Calculated properties

HSE06 ΔSCF on r2SCAN geometries run on amorphous InGaZnO4 cooled from the melt at 270 K/ps, Ga atom (neighbours O at 1.90, 1.92, 1.94, 1.97 and 2.02 Å; nearest metal Ga at 2.83 Å), undefected host, quenched structure no. 6 (remark: not checked against measurements; a learned potential made the glass) finished: Ga 2p XPS binding energy shift vs. the mean over Ga atoms in the defect-free film = 0.15 eV
RPBE//rev-vdW-DF2 run on reaction MoCl4(g) + N2H4(g) → Mo(s) + N2(g) + 4 HCl(g) (remark: this method missed its lab check, putting depositions too far uphill) finished: reaction energy without zero-point or thermal corrections = 0.29 eV, thermodynamic driving force as ΔG of reaction at 200 °C, each gas at 1 bar = -1.95 eV, thermodynamic driving force as ΔG of reaction at 300 °C, each gas at 1 bar = -2.32 eV, thermodynamic driving force as ΔG of reaction at 400 °C, each gas at 1 bar = -2.70 eV
rev-vdW-DF2//r2SCAN+rVV10 run on methylated amorphous SiO2 (a model of SiOCH), with 2.8 Si-CH3 and 1.4 OH per nm², reaction PhPO3H2 → C6H6O3P* + H* (by O-H scission, opening one of the surface's Si-O bonds; PhPO3H2 = phenylphosphonic acid), 1.45 nm² cell (remark: r2SCAN+rVV10 missed its lab check on barriers; a lower path may exist; one patch of a glass that a learned potential made; the slab may have a lower form) finished: activation barrier relative to the adsorbed state = 1.67 eV, ΔE‡ relative to the separated reactants = 0.35 eV
r2SCAN with semicore states run on In-Ga-Zn oxide (amorphous, 1:3:2 metal atomic ratio), O atom (bonded to 2 Ga and 1 Zn at 1.87 to 1.94 Å), undefected host, quenched structure no. 2 (remark: such values missed their lab check; a learned potential made the glass) finished: ¹⁷O quadrupole coupling constant (C_Q) = 5.37 MHz